Calculated properties

SnPtS<sub>4</sub> (P3m1, no. 156); PBE+D3(BJ); formation energy per atom -0.49 eV atom⁻¹
BaLaSi<sub>4</sub> (P2/m, no. 10); DFT-PBEsol; ⟨d<sub>NN</sub>⟩ (La site, 18-fold coordination) 3.573 angstrom
VO<sub>2</sub> (vanadium(IV) oxide) (Fm-3m, no. 225); hybrid DFT (HSE06); calculated energy gap 0.00 eV; vs lab value: VO2 (phase not stated): band gap 0.6 eV (insulating phase)
TeSnO<sub>4</sub> (Cmmm, no. 65); DFT-PBE (remark: doubtful: it includes the strain energy of another functional's geometry); formation energy per atom -1.18 eV atom⁻¹